ordered CdS0.6Se0.4 (I-4m2) was studied in revTPSS (remark: doubtful: it includes the strain energy of another functional's geometry), where its energy of formation equals -0.55 eV/atom. Within GW (G0W0 from PBEsol), wurtzite ZnSe (P63mc) is found to have a theoretical band gap of 2.36 eV. Measurements on it find a band gap of 2.8 eV (wurtzite, 300 K, direct). Al2B3N4P (Cm) was studied in PET-OMAD-S (machine-learned potential) (remark: without LO-TO splitting), where its top optical phonon equals 976 cm-1. Na2SrSiS4 (P-421m) was studied in r²SCAN, where its density equals 2.181 g/cm³, its mean distance to the nearest neighbour equals 2.387 Å, its lattice constant a equals 6.855 Å and its lattice constant c equals 9.393 Å. Experiment gives Na2SrSiS4 (trigonal, R3c) a density of 2.638 g/cm³ (calculated from lattice parameters). Within MACE-MPA-0 (machine-learned potential), Hf3SnS8 (P-4m2) (remark: without LO-TO splitting) is found to have a top optical phonon of 320 cm-1. Cu11Ni (P-6m2) was studied in PET-OMat-S (machine-learned potential), where its elastic constant C44 equals 42.26 GPa. Within PBE+U, Li5Co2Fe5O12 (C2) is found to have an energy of formation of -1.81 eV/atom. Within PBE, In2NP (R3m) is found to have an energy of formation of 0.10 eV/atom. Within PBE, V3Fe2CoSn3 (P-62c) is found to have a net moment of 0.03 μB/atom. Within PET-OMat-S (machine-learned potential), GaB5N5P (P3m1) is found to have an elastic constant C44 of 181.0 GPa, a Poisson's ratio (Hill average) of 0.202, a Vickers hardness (empirical estimate) of 28.73 GPa, a longitudinal speed of sound in a polycrystal of 11.24 km/s, a transverse speed of sound in a polycrystal of 6.875 km/s and an elastic Debye temperature of 1143 K. Within PET-OMAD-S (machine-learned potential), Li2AuPtCd4 (R3m) is found to have an energy of formation of -0.31 eV/atom. Within PBE, FeB-type TiSi (Pnma) (+0.75% biaxial strain in the (001) plane) is found to have a theoretical band gap of 0.00 eV. In the lab, unstrained TiSi (Pnma) shows a band gap of 0 eV (metallic, no gap).